DFT-PBEsol gives the band of the N-H stretch of hydrogen-bonded NH2 bonded to Al (one mode per cell) at the reacting site after the step N-H* + HfCl4 → N-HfCl3* + HCl on AlN(10-10), with one NH2 on each top Al and one H on each top N (0.9 nm² cell) (remark: the product may have lower forms) a ⟨d⟩ of the stretching bonds of 1.039 angstrom.

DFT-PBEsol gives the band of the antisymmetric C-H stretch of CH3 bonded to Si (6 modes per cell) at the reacting site after the step Si-H* + SiMe3(NMe2) → Si-SiMe3* + HNMe2 on Si(111), with one H on each top Si atom (1.2 nm² cell) (remark: the product may have lower forms) a ⟨d⟩ of the stretching bonds of 1.103 angstrom.

rev-vdW-DF2 gives the band of the Si-O stretch of OH bonded to Si (mixed with the motion of the slab's own bonds; 2 modes per cell) at the reacting site before the step Hf-O-H* + SiCl4 → Hf-O-SiCl3* + HCl (earlier: HfCl4 binds at O-H and loses Cl as HCl, then H2O replaces the grafted group's Cl with OH, releasing HCl (three times)) on alpha-cristobalite SiO₂ (101) surface carrying 4.9 × 10¹⁴ single silanols/cm² (1.6 nm² cell) a ⟨d⟩ of the stretching bonds of 1.629 angstrom.

DFT-PBEsol gives the band of the N-H stretch of hydrogen-bonded NH bonded to two Si (one mode per cell) at the reacting site after the step N-H* + SiH3(NiPr2) → N-SiH3* + HNiPr2 on β-Si₃N₄(0001) covered with NH₂ (6.0 nm⁻²) and NH (6.0 nm⁻²) (1.5 nm² cell) (remark: the product may have lower forms) a ⟨d⟩ of the stretching bonds of 1.037 angstrom.

DFT-PBEsol predicts that the band of the Ge-H stretch of GeH bonded to three Ge (one mode per cell) at the reacting site before the step Ge-H* + SiMe3(NMe2) → Ge-NMe2* + SiHMe3 on Ge(100)-(2×1), with one H on each dimer atom (1.3 nm² cell) has a ⟨d⟩ of the stretching bonds of 1.549 angstrom.

DFT-PBEsol gives the band of the symmetric Ru-N stretch of NH bonded to N and two Ru (mixed with the skeletal bend at NH bonded to N and two Ru; skeletal bend at Ru bonded to N and 9 Ru; one mode per cell) at the reacting site after the step N2H4 → NHNH2* + H* (N2H4 dissociates at a bond to H) on bare Ru(0001) (1.0 nm² cell) (remark: the product may have lower forms) a ⟨d⟩ of the stretching bonds of 2.098 angstrom.

DFT-PBEsol predicts that the band of the O-H stretch of weakly hydrogen-bonded OH bonded to Ga (6 modes per cell) on GaN(101̄0) fully covered with Ga–OH and N–H groups (one adsorbate per top-layer Ga or N) (1.0 nm² cell) has a ⟨d⟩ of the stretching bonds of 0.979 angstrom.

r²SCAN+rVV10 predicts that the band of the antisymmetric N-C stretch of CH3 bonded to N (mixed with the rock of CH3 bonded to N; skeletal bend at Si bonded to two C, N and O; one mode per cell) at the reacting site after the step O-H* + SiMe2(NMe2)2 → O-SiMe2(NMe2)* + HNMe2 on hydroxylated (1̄11)-oriented monoclinic HfO₂ surface with 2.3 × 10¹⁴ terminal and 2.3 × 10¹⁴ bridging OH per cm² (1.3 nm² cell) (remark: the product may have lower forms) has a ⟨d⟩ of the stretching bonds of 1.487 angstrom, a longitudinal Cartesian force constant between the bonded atoms of 16.4 eV/Å² and a share of the assigned vibration in the band of 47 %.

rev-vdW-DF2 predicts that the band of the antisymmetric Al-O stretch of OH bonded to two Al (mixed with the skeletal bend at Al bonded to six O; bend of OH bonded to two Al; one mode per cell) at the reacting site after the step O-H* + O-HfCl3* → (O)2HfCl2* + HCl (earlier: HfCl4 binds at O-H and loses Cl as HCl) on OH-terminated α-Al₂O₃(0001) with 15.3 bridging OH nm⁻² (1.4 nm² cell) (remark: the product may have lower forms) has a ⟨d⟩ of the stretching bonds of 1.843 angstrom.

DFT-PBEsol gives the band of the Si-H stretch of SiH3 bonded to Si (one mode per cell) at the reacting site after the step SiH4(g) → SiH3* + H* (at the two atoms of one dimer (bare Si and bare Si)) on clean Si0.75Ge0.25(001)-2×1 (2.4 nm² cell) (remark: the product may have lower forms) a ⟨d⟩ of the stretching bonds of 1.500 angstrom.